First-principles data

According to vdW-DF-C09, Cu₂Al₂S₃Se (C2, No. 5) has a computed smallest valence-to-conduction band gap at the same k-point of 1.755 eV.